Relaxed structures from a DFT study of S substituting for Si at the coincidence interface of tetragonal MoSi2(110) with O-terminated α-quartz SiO2(0001)

They can include metastable forms and reference structures, such as a clean host or a free molecule. Learned potentials proposed many of the starting structures, and made any amorphous part.

A slab (Mo47O84SSi128, net moment 1.5 μB), relaxed in r2SCAN with the first 48 atoms held:
260
Lattice="13.5521 0 0 6.7438 11.755 0 0 0 35.76" pbc="T T F"
Si 11.735 5.017 15.068
Si 16.52 6.663 15.313
Si 7.005 3.799 15.428
Si 12.997 10.16 15.391
Si 10.858 0.272 15.528
Si 2.146 1.629 15.549
O 11.549 3.495 15.582
Si 7.978 8.313 15.636
O 16.354 5.294 16.173
O 13.618 8.91 16.209
O 2.365 0.235 16.319
O 11.591 6.006 16.345
O 16.378 7.924 16.29
O 7.434 2.557 16.372
O 6.739 5.064 16.422
O 17.234 10.795 16.534
O 12.468 11.173 16.567
O 11.331 1.356 16.683
O 1.94 2.75 16.739
O 8.478 7.139 16.692
O 7.2 9.367 16.652
Si 11.523 3.014 17.177
Si 16.282 5.297 17.862
Si 13.972 9.064 17.891
Si 16.12 10.508 17.946
Si 11.7 5.409 17.984
Si 7.162 2.565 18.054
Si 7.144 5.148 18.103
Si 9.457 6.569 18.131
Si 7.121 10.484 18.069
Si 11.685 10.558 18.084
Mo 9.457 11.721 18.245
Si 2.705 2.8 18.276
Mo 13.926 4.008 18.313
Mo 7.139 7.89 18.349
Mo 16.287 7.909 18.286
Mo 18.447 11.67 18.331
Mo 7.171 0.005 18.384
Mo 4.936 3.928 18.43
Mo 9.439 3.941 18.351
Si 13.987 6.564 18.393
Mo 11.673 7.933 18.424
Si 9.317 1.348 18.528
Si 4.974 1.372 18.454
Si 4.962 6.47 18.463
Si 9.544 9.224 18.472
Si 18.451 9.164 18.571
Si 13.327 1.708 18.715
O 4.021 2.936 6.502
O 4.986 1.681 6.694
O 13.775 0.623 6.864
O 8.92 5.308 6.884
O 5.431 7.736 6.851
O 11.011 8.504 6.967
O 15.114 11.37 7.107
O 15.071 5.347 7.187
O 7.623 11.168 7.711
Si 4.43 2.476 7.997
O 8.365 6.202 8.108
O 17.592 9.541 8.064
O 11.45 7.614 8.239
O 15.63 4.363 8.333
Si 5.092 8.263 8.333
Si 9.084 4.775 8.402
O 16.233 9.173 8.431
Si 13.541 0.545 8.461
Si 10.576 8.974 8.453
Si 15.373 10.633 8.483
Si 14.599 5.569 8.722
O 5.462 3.341 8.873
O 3.411 1.7 8.964
O 8.157 3.585 8.963
O 9.072 8.887 8.96
O 12.115 0.21 9.079
O 10.512 4.702 9.112
O 6.393 8.836 9.109
O 13.119 5.207 9.18
O 11.34 10.195 9.185
O 4.345 7.207 9.313
O 14.038 10.125 9.263
O 14.302 1.575 9.437
O 16.222 11.609 9.48
O 15.195 6.765 9.616
Si 6.765 3.543 9.796
Si 7.78 8.751 9.908
Si 11.766 5.088 10.046
Si 2.235 1.769 10.06
Si 12.684 10.218 10.106
Si 10.919 0.045 10.15
Si 16.656 7.011 10.31
O 6.628 4.954 10.573
O 7.827 7.358 10.731
O 6.849 2.319 10.842
O 2.292 3.206 10.779
O 11.475 6.478 10.828
O 7.869 9.995 10.95
O 10.848 1.416 10.998
O 12.663 11.577 10.992
O 2.449 0.575 11.138
O 11.969 3.874 11.104
O 3.409 5.643 11.134
O 12.577 8.933 11.084
O 17.993 10.536 11.127
O 16.546 8.268 11.333
Si 7.288 6.069 11.529
Si 6.498 1.085 11.807
Si 2.719 4.36 11.815
Si 12.039 7.617 11.831
Si 11.323 2.635 11.918
Si 8.501 11.102 11.93
Si 17.295 9.467 12.122
O 8.598 5.424 12.241
O 14.879 4.823 12.501
O 7.883 0.677 12.559
O 6.137 6.493 12.581
O 13.293 7.011 12.642
O 10.005 3.181 12.694
O 3.797 3.751 12.844
O 10.805 8.066 12.798
O 7.254 11.653 12.809
O 5.365 1.559 12.875
O 12.455 2.068 12.936
O 9.655 10.467 12.879
O 16.196 10.274 13.008
O 18.445 8.814 13.074
Si 9.338 4.505 13.334
Si 14.187 5.937 13.438
Si 15.329 11.476 13.645
Si 13.25 0.922 13.744
Si 4.569 2.668 13.743
Si 5.539 7.469 13.714
Si 10.366 9.303 13.742
O 10.549 5.351 14.017
O 15.357 6.734 14.197
O 8.23 4.09 14.431
O 13.206 5.15 14.448
O 11.714 9.81 14.478
O 14.145 10.864 14.54
O 12.172 0.048 14.616
O 9.582 0.606 14.606
O 4.424 6.691 14.581
O 6.828 7.839 14.639
O 14.326 1.655 14.708
O 3.46 1.942 14.673
O 5.637 3.47 14.652
O 9.278 8.84 14.868
Mo 1.567 1.971 20.505
Si 8.337 3.29 20.509
Si 12.815 3.395 20.534
Si 6.066 4.568 20.541
Si 10.573 4.592 20.458
Si 15.076 4.617 20.508
Si 10.586 7.222 20.544
Si 15.123 7.237 20.527
Si 8.279 8.502 20.544
Si 12.829 8.548 20.523
Si 8.316 11.127 20.503
Si 12.836 11.111 20.516
Si 17.316 11.126 20.5
Si 8.299 0.643 20.619
Si 3.796 0.653 20.556
Mo 6.053 1.976 20.626
Mo 10.6 1.963 20.603
Si 3.814 3.317 20.575
Mo 3.802 5.921 20.622
Mo 8.319 5.918 20.551
Mo 12.839 5.934 20.57
Si 6.075 7.206 20.586
Si 17.304 8.513 20.628
Mo 6.065 9.82 20.628
Mo 10.552 9.837 20.637
Mo 15.093 9.82 20.624
Si 12.837 0.567 20.681
Mo 2.672 0.044 22.838
Si 4.95 1.332 22.809
Si 9.479 1.339 22.811
Si 13.991 1.355 22.824
Si 2.665 2.641 22.805
Si 7.189 2.629 22.832
Si 11.71 2.643 22.847
Mo 4.93 3.941 22.841
Mo 9.455 3.94 22.809
Mo 13.971 3.941 22.808
Si 7.199 5.252 22.792
Si 11.719 5.262 22.793
Si 16.224 5.255 22.839
Si 4.914 6.549 22.823
Si 9.428 6.547 22.776
Si 13.953 6.564 22.774
Mo 11.702 7.865 22.831
Si 9.44 9.173 22.812
Si 13.968 9.185 22.812
Si 18.484 9.173 22.841
Si 11.7 10.477 22.843
Si 16.202 10.469 22.819
Mo 7.205 0.033 22.861
Mo 11.72 0.032 22.854
Mo 7.18 7.858 22.851
Mo 16.222 7.862 22.853
Si 7.177 10.461 22.861
Si 10.557 4.595 25.024
Si 15.114 7.242 25.041
Si 3.782 0.647 25.069
Si 8.336 0.679 25.142
Si 12.836 0.678 25.079
Mo 1.557 2.002 25.076
Mo 6.056 1.97 25.104
Mo 10.597 2.015 25.12
Si 3.811 3.293 25.14
Si 8.333 3.296 25.05
Si 6.037 4.57 25.08
Si 15.086 4.606 25.104
Mo 3.791 5.89 25.089
Mo 8.32 5.884 25.062
Mo 12.856 5.919 25.07
Si 6.059 7.212 25.118
Si 10.593 7.218 25.061
Si 8.311 8.48 25.103
Si 12.823 8.523 25.095
Si 17.386 8.545 25.146
Mo 6.053 9.816 25.085
Mo 10.558 9.808 25.073
Mo 15.082 9.844 25.079
Si 8.293 11.116 25.105
Si 12.834 11.134 25.141
Si 17.35 11.121 25.126
Si 12.817 3.302 25.196
Si 13.906 1.538 27.219
Si 7.245 2.686 27.247
Si 11.653 5.212 27.168
Mo 16.276 7.962 27.232
Mo 11.768 0.068 27.266
Si 4.857 1.191 27.303
Mo 9.47 3.976 27.262
Si 7.108 5.198 27.269
Si 4.918 6.602 27.343
Si 9.492 6.586 27.282
Si 14.031 6.696 27.305
Mo 7.182 7.746 27.298
Mo 11.736 7.811 27.293
Si 13.964 9.242 27.31
Si 7.186 10.223 27.321
Mo 9.332 11.704 27.286
Mo 7.178 0.082 27.352
Si 9.54 1.388 27.437
Si 2.676 2.451 27.357
Mo 4.924 3.853 27.369
Mo 13.951 4.063 27.359
Si 16.276 5.479 27.399
Si 9.494 9.117 27.359
Si 11.614 10.405 27.357
Si 16.206 10.608 27.5
Mo 11.726 2.688 27.865
Mo 18.442 9.208 27.971
Si 0.4 0.085 29.026
Si 6.107 1.937 29.121
Si 2.644 3.937 29.088
Si 8.393 5.721 29.144
Si 12.744 5.871 29.124
S 16.541 9.325 29.373

A slab (Mo47O84SSi128, net moment 1.7 μB), relaxed in r2SCAN with the first 48 atoms held:
260
Lattice="13.5521 0 0 6.7438 11.755 0 0 0 35.76" pbc="T T F"
Si 11.735 5.017 15.068
Si 16.52 6.663 15.313
Si 7.005 3.799 15.428
Si 12.997 10.16 15.391
Si 10.858 0.272 15.528
Si 2.146 1.629 15.549
O 11.549 3.495 15.582
Si 7.978 8.313 15.636
O 16.354 5.294 16.173
O 13.618 8.91 16.209
O 2.365 0.235 16.319
O 11.591 6.006 16.345
O 16.378 7.924 16.29
O 7.434 2.557 16.372
O 6.739 5.064 16.422
O 17.234 10.795 16.534
O 12.468 11.173 16.567
O 11.331 1.356 16.683
O 1.94 2.75 16.739
O 8.478 7.139 16.692
O 7.2 9.367 16.652
Si 11.523 3.014 17.177
Si 16.282 5.297 17.862
Si 13.972 9.064 17.891
Si 16.12 10.508 17.946
Si 11.7 5.409 17.984
Si 7.162 2.565 18.054
Si 7.144 5.148 18.103
Si 9.457 6.569 18.131
Si 7.121 10.484 18.069
Si 11.685 10.558 18.084
Mo 9.457 11.721 18.245
Si 2.705 2.8 18.276
Mo 13.926 4.008 18.313
Mo 7.139 7.89 18.349
Mo 16.287 7.909 18.286
Mo 18.447 11.67 18.331
Mo 7.171 0.005 18.384
Mo 4.936 3.928 18.43
Mo 9.439 3.941 18.351
Si 13.987 6.564 18.393
Mo 11.673 7.933 18.424
Si 9.317 1.348 18.528
Si 4.974 1.372 18.454
Si 4.962 6.47 18.463
Si 9.544 9.224 18.472
Si 18.451 9.164 18.571
Si 13.327 1.708 18.715
O 4.017 2.945 6.503
O 4.984 1.689 6.688
O 5.432 7.739 6.85
O 13.777 0.627 6.863
O 8.921 5.317 6.886
O 11.01 8.505 6.966
O 15.114 11.376 7.111
O 15.074 5.351 7.189
O 7.627 11.172 7.711
Si 4.431 2.48 7.996
O 8.366 6.209 8.113
O 17.595 9.545 8.065
O 11.448 7.615 8.238
O 15.632 4.368 8.336
Si 5.093 8.265 8.332
Si 9.085 4.78 8.402
O 16.235 9.177 8.429
Si 13.545 0.549 8.461
Si 10.578 8.977 8.453
Si 15.376 10.637 8.485
Si 14.6 5.573 8.723
O 5.464 3.343 8.872
O 3.414 1.701 8.963
O 8.159 3.589 8.962
O 9.075 8.895 8.961
O 12.119 0.213 9.079
O 10.513 4.705 9.113
O 6.395 8.838 9.108
O 13.12 5.21 9.18
O 11.345 10.198 9.183
O 4.346 7.209 9.311
O 14.042 10.126 9.266
O 14.306 1.58 9.437
O 16.226 11.611 9.483
O 15.196 6.77 9.617
Si 6.766 3.547 9.796
Si 7.782 8.754 9.907
Si 11.768 5.092 10.046
Si 2.239 1.772 10.059
Si 12.687 10.221 10.107
Si 10.924 0.048 10.151
Si 16.657 7.014 10.31
O 6.63 4.957 10.572
O 7.831 7.36 10.728
O 6.852 2.325 10.843
O 2.3 3.208 10.779
O 11.477 6.482 10.828
O 10.852 1.419 10.999
O 7.867 9.996 10.951
O 12.666 11.582 10.989
O 2.45 0.576 11.137
O 11.971 3.878 11.105
O 3.409 5.647 11.135
O 12.578 8.937 11.086
O 17.998 10.539 11.128
O 16.55 8.273 11.332
Si 7.287 6.074 11.529
Si 6.498 1.09 11.807
Si 2.719 4.364 11.816
Si 12.039 7.621 11.831
Si 11.323 2.639 11.919
Si 8.499 11.105 11.93
Si 17.296 9.471 12.123
O 8.594 5.432 12.247
O 14.877 4.826 12.497
O 7.88 0.684 12.564
O 6.133 6.503 12.574
O 13.291 7.014 12.645
O 10.001 3.186 12.687
O 3.795 3.759 12.849
O 10.803 8.071 12.796
O 7.251 11.662 12.803
O 5.36 1.564 12.87
O 12.451 2.075 12.942
O 9.65 10.471 12.883
O 16.195 10.28 13.004
O 18.442 8.82 13.08
Si 9.336 4.508 13.334
Si 14.186 5.939 13.437
Si 15.328 11.48 13.646
Si 13.248 0.926 13.744
Si 4.567 2.671 13.743
Si 5.538 7.473 13.714
Si 10.365 9.306 13.743
O 10.548 5.352 14.018
O 15.357 6.734 14.196
O 8.23 4.088 14.431
O 13.206 5.15 14.446
O 11.713 9.812 14.478
O 14.146 10.862 14.54
O 12.171 0.049 14.615
O 9.581 0.608 14.608
O 4.424 6.691 14.581
O 6.829 7.838 14.638
O 14.324 1.654 14.71
O 3.458 1.942 14.67
O 5.636 3.469 14.654
O 9.279 8.84 14.869
Mo 1.565 1.974 20.508
Si 8.337 3.29 20.512
Si 12.813 3.394 20.531
Si 6.066 4.568 20.541
Si 10.572 4.592 20.459
Si 15.08 4.618 20.497
Si 10.584 7.222 20.543
Si 15.123 7.238 20.524
Si 8.28 8.503 20.545
Si 12.828 8.548 20.52
Si 8.316 11.128 20.503
Si 12.837 11.112 20.517
Si 17.316 11.127 20.501
Si 8.299 0.643 20.619
Si 3.794 0.654 20.556
Mo 6.054 1.975 20.626
Mo 10.598 1.962 20.604
Si 3.815 3.317 20.574
Mo 3.804 5.922 20.619
Mo 8.318 5.919 20.552
Mo 12.84 5.933 20.569
Si 6.077 7.207 20.585
Si 17.305 8.514 20.627
Mo 6.065 9.819 20.629
Mo 10.552 9.837 20.638
Mo 15.094 9.822 20.621
Si 12.838 0.569 20.683
Mo 2.666 0.046 22.84
Si 4.947 1.333 22.804
Si 9.472 1.337 22.83
Si 13.99 1.351 22.834
Si 2.663 2.641 22.808
Si 7.192 2.63 22.832
Si 11.703 2.641 22.843
Mo 4.929 3.945 22.837
Mo 13.967 3.941 22.805
Mo 9.453 3.95 22.805
Si 7.203 5.254 22.799
Si 11.712 5.265 22.795
Si 16.228 5.258 22.827
Si 4.92 6.549 22.818
Si 9.428 6.546 22.779
Si 13.951 6.569 22.774
Mo 11.698 7.865 22.826
Si 9.439 9.174 22.814
Si 13.965 9.184 22.797
Si 18.488 9.178 22.845
Si 11.698 10.479 22.843
Si 16.201 10.472 22.817
Mo 7.206 0.03 22.867
Mo 11.734 0.023 22.86
Mo 7.181 7.864 22.857
Mo 16.224 7.864 22.851
Si 7.176 10.463 22.861
Mo 10.58 1.988 25.035
Si 10.568 4.574 25.041
Si 15.107 7.245 25.04
Si 3.783 0.652 25.062
Si 12.831 0.7 25.126
Mo 1.557 1.998 25.092
Mo 6.033 1.98 25.089
Si 3.81 3.295 25.138
Si 8.345 3.282 25.056
Si 12.839 3.315 25.12
Si 6.04 4.57 25.077
Si 15.112 4.62 25.058
Mo 3.798 5.895 25.078
Mo 8.322 5.883 25.078
Mo 12.864 5.918 25.064
Si 6.054 7.199 25.125
Si 10.593 7.224 25.062
Si 8.309 8.483 25.105
Si 12.818 8.526 25.088
Si 17.377 8.539 25.11
Mo 6.033 9.818 25.14
Mo 10.549 9.819 25.069
Mo 15.079 9.817 25.088
Si 8.291 11.125 25.119
Si 12.824 11.136 25.138
Si 17.347 11.153 25.101
Si 8.317 0.685 25.19
Si 7.236 2.673 27.197
Si 11.614 5.315 27.175
Mo 16.265 8.001 27.245
Si 16.189 10.706 27.235
Mo 11.785 0.01 27.34
Si 4.855 1.24 27.288
Si 13.871 1.573 27.263
Mo 9.474 4.012 27.267
Mo 13.989 4.071 27.304
Si 7.119 5.175 27.277
Si 9.49 6.62 27.313
Si 14.013 6.678 27.323
Mo 7.176 7.741 27.3
Mo 11.739 7.844 27.261
Mo 9.338 11.72 27.294
Mo 7.113 0.04 27.375
Si 2.672 2.462 27.372
Mo 4.944 3.847 27.352
Si 16.259 5.483 27.38
Si 4.91 6.562 27.39
Si 9.52 9.133 27.354
Si 13.963 9.236 27.362
Si 7.22 10.204 27.378
Si 11.636 10.435 27.352
S 10.443 1.945 27.729
Mo 18.422 9.215 27.721
Mo 12.086 3.385 28.625
Si 0.48 0.081 29.043
Si 6.165 1.942 29.121
Si 2.676 3.96 29.093
Si 8.375 5.745 29.164
Si 12.765 5.742 29.203
Si 15.629 9.517 29.225

A slab (Mo47O84SSi128, net moment 1.7 μB), relaxed in r2SCAN with the first 48 atoms held:
260
Lattice="13.5521 0 0 6.7438 11.755 0 0 0 35.76" pbc="T T F"
Si 11.735 5.017 15.068
Si 16.52 6.663 15.313
Si 7.005 3.799 15.428
Si 12.997 10.16 15.391
Si 10.858 0.272 15.528
Si 2.146 1.629 15.549
O 11.549 3.495 15.582
Si 7.978 8.313 15.636
O 16.354 5.294 16.173
O 13.618 8.91 16.209
O 2.365 0.235 16.319
O 11.591 6.006 16.345
O 16.378 7.924 16.29
O 7.434 2.557 16.372
O 6.739 5.064 16.422
O 17.234 10.795 16.534
O 12.468 11.173 16.567
O 11.331 1.356 16.683
O 1.94 2.75 16.739
O 8.478 7.139 16.692
O 7.2 9.367 16.652
Si 11.523 3.014 17.177
Si 16.282 5.297 17.862
Si 13.972 9.064 17.891
Si 16.12 10.508 17.946
Si 11.7 5.409 17.984
Si 7.162 2.565 18.054
Si 7.144 5.148 18.103
Si 9.457 6.569 18.131
Si 7.121 10.484 18.069
Si 11.685 10.558 18.084
Mo 9.457 11.721 18.245
Si 2.705 2.8 18.276
Mo 13.926 4.008 18.313
Mo 7.139 7.89 18.349
Mo 16.287 7.909 18.286
Mo 18.447 11.67 18.331
Mo 7.171 0.005 18.384
Mo 4.936 3.928 18.43
Mo 9.439 3.941 18.351
Si 13.987 6.564 18.393
Mo 11.673 7.933 18.424
Si 9.317 1.348 18.528
Si 4.974 1.372 18.454
Si 4.962 6.47 18.463
Si 9.544 9.224 18.472
Si 18.451 9.164 18.571
Si 13.327 1.708 18.715
O 4.012 2.948 6.505
O 4.978 1.692 6.685
O 5.431 7.737 6.85
O 13.778 0.624 6.862
O 8.921 5.311 6.885
O 11.012 8.505 6.965
O 15.117 11.375 7.11
O 15.076 5.351 7.189
O 7.628 11.17 7.71
Si 4.431 2.482 7.995
O 8.367 6.205 8.11
O 17.596 9.544 8.066
O 11.451 7.615 8.236
O 15.634 4.369 8.337
Si 5.094 8.264 8.332
Si 9.087 4.778 8.403
O 16.236 9.176 8.431
Si 13.546 0.547 8.46
Si 10.579 8.976 8.452
Si 15.378 10.637 8.485
Si 14.602 5.573 8.724
O 5.468 3.343 8.868
O 3.418 1.703 8.966
O 8.162 3.587 8.966
O 9.077 8.892 8.961
O 12.121 0.211 9.08
O 10.516 4.705 9.112
O 6.397 8.837 9.106
O 13.122 5.209 9.181
O 11.346 10.197 9.182
O 4.347 7.21 9.313
O 14.043 10.128 9.267
O 14.308 1.578 9.435
O 16.228 11.611 9.482
O 15.197 6.771 9.617
Si 6.767 3.548 9.796
Si 7.783 8.754 9.907
Si 11.77 5.092 10.047
Si 2.24 1.772 10.059
Si 12.688 10.222 10.106
Si 10.925 0.047 10.151
Si 16.658 7.014 10.311
O 6.629 4.959 10.57
O 7.831 7.362 10.731
O 6.849 2.327 10.845
O 2.298 3.209 10.779
O 11.478 6.482 10.827
O 7.868 9.999 10.948
O 10.855 1.418 10.999
O 12.665 11.582 10.989
O 2.452 0.577 11.138
O 11.972 3.878 11.105
O 3.409 5.647 11.136
O 12.58 8.937 11.086
O 17.999 10.538 11.128
O 16.55 8.273 11.333
Si 7.287 6.074 11.528
Si 6.497 1.089 11.808
Si 2.719 4.364 11.816
Si 12.04 7.621 11.831
Si 11.323 2.639 11.919
Si 8.499 11.106 11.929
Si 17.296 9.471 12.123
O 8.594 5.431 12.246
O 14.877 4.825 12.499
O 7.88 0.683 12.563
O 6.132 6.502 12.575
O 13.291 7.014 12.646
O 10.001 3.186 12.687
O 3.797 3.756 12.846
O 10.803 8.072 12.795
O 7.25 11.663 12.801
O 5.361 1.562 12.873
O 12.451 2.076 12.944
O 9.648 10.47 12.884
O 16.196 10.281 13.004
O 18.443 8.819 13.081
Si 9.336 4.508 13.334
Si 14.186 5.939 13.437
Si 15.328 11.48 13.646
Si 13.247 0.926 13.744
Si 4.567 2.67 13.743
Si 5.538 7.473 13.715
Si 10.364 9.306 13.743
O 10.549 5.351 14.017
O 15.357 6.734 14.196
O 8.23 4.088 14.431
O 13.206 5.15 14.447
O 11.713 9.812 14.478
O 14.146 10.862 14.54
O 12.171 0.049 14.615
O 9.581 0.608 14.608
O 4.425 6.691 14.582
O 6.83 7.838 14.638
O 14.325 1.654 14.709
O 3.458 1.943 14.671
O 5.636 3.469 14.653
O 9.279 8.84 14.87
Mo 1.567 1.971 20.51
Si 8.337 3.29 20.51
Si 12.816 3.395 20.533
Si 6.064 4.567 20.542
Si 10.572 4.591 20.456
Si 15.076 4.618 20.504
Si 10.585 7.223 20.542
Si 15.122 7.237 20.524
Si 8.28 8.502 20.543
Si 12.829 8.549 20.518
Si 8.319 11.128 20.501
Si 12.835 11.112 20.514
Si 17.316 11.127 20.496
Si 8.296 0.642 20.617
Si 3.797 0.654 20.558
Mo 6.052 1.975 20.632
Mo 10.599 1.964 20.603
Si 3.814 3.317 20.574
Mo 3.802 5.92 20.625
Mo 8.319 5.917 20.555
Mo 12.839 5.934 20.573
Si 6.076 7.206 20.583
Si 17.302 8.512 20.625
Mo 6.066 9.818 20.627
Mo 10.553 9.837 20.64
Mo 15.092 9.822 20.625
Si 12.837 0.568 20.679
Mo 2.674 0.045 22.847
Si 4.95 1.336 22.819
Si 9.48 1.34 22.797
Si 13.994 1.354 22.825
Si 2.666 2.642 22.805
Si 7.189 2.631 22.84
Si 11.709 2.642 22.845
Mo 4.931 3.942 22.846
Mo 9.452 3.94 22.816
Mo 13.969 3.941 22.812
Si 7.2 5.253 22.795
Si 11.711 5.261 22.789
Si 16.221 5.255 22.841
Si 4.914 6.548 22.817
Si 9.426 6.546 22.775
Si 13.948 6.564 22.775
Mo 11.698 7.869 22.831
Si 9.442 9.177 22.811
Si 13.965 9.186 22.801
Si 18.488 9.176 22.835
Si 7.179 10.466 22.846
Si 11.699 10.481 22.846
Si 16.201 10.471 22.811
Mo 7.206 0.032 22.872
Mo 11.727 0.028 22.853
Mo 7.18 7.863 22.854
Mo 16.22 7.866 22.857
Si 10.556 4.593 25.041
Si 10.594 7.23 25.038
Si 15.103 7.242 25.04
Si 3.793 0.659 25.088
Si 8.322 0.688 25.136
Si 12.846 0.693 25.095
Mo 1.562 1.998 25.077
Mo 6.058 1.981 25.128
Mo 10.613 1.994 25.124
Si 8.329 3.286 25.068
Si 6.026 4.568 25.066
Si 15.086 4.605 25.115
Mo 3.789 5.897 25.087
Mo 8.311 5.896 25.076
Mo 12.84 5.917 25.066
Si 6.045 7.201 25.119
Si 8.307 8.498 25.09
Si 12.814 8.525 25.092
Si 17.365 8.527 25.093
Mo 6.03 9.825 25.119
Mo 10.555 9.817 25.086
Mo 15.085 9.837 25.097
Si 8.298 11.125 25.107
Si 17.355 11.137 25.098
Si 3.812 3.297 25.15
Si 12.835 3.313 25.169
Si 12.829 11.145 25.15
Mo 9.476 3.975 27.227
Si 7.096 5.188 27.235
Si 11.641 5.252 27.221
Si 9.509 6.596 27.238
Mo 7.216 0.057 27.338
Mo 11.774 0.076 27.338
Si 13.966 1.539 27.252
Si 13.999 6.678 27.255
Mo 7.163 7.779 27.264
Mo 11.722 7.816 27.279
Mo 16.255 7.979 27.252
Si 13.942 9.254 27.35
Si 16.221 10.656 27.306
Mo 9.332 11.727 27.291
Si 4.881 1.18 27.382
Si 2.701 2.474 27.363
Si 7.226 2.671 27.35
Mo 4.922 3.895 27.362
Mo 13.943 4.073 27.357
Si 16.259 5.461 27.389
Si 4.918 6.534 27.427
Si 9.486 9.128 27.375
Si 7.226 10.236 27.372
Si 11.608 10.409 27.393
Si 9.485 1.403 27.473
Mo 11.68 2.673 27.633
Mo 18.448 9.182 27.572
S 8.328 5.892 28.979
Si 0.39 0.093 29.08
Si 2.636 3.949 29.111
Si 5.99 2.028 29.228
Si 12.83 5.881 29.158
Si 15.524 9.416 29.245
